Simulation summary

- rhombohedral scandium indium oxide Sc3InO6 [R-3]: r2SCAN crystallographic density D_x 4.676 g/cm³, mean nearest-neighbour (NN) spacing 2.069 Å, length of lattice vector a 8.964 Å, c-axis lattice parameter 10.58 Å, average distance from the In site to its 6 nearest neighbors 2.143 Å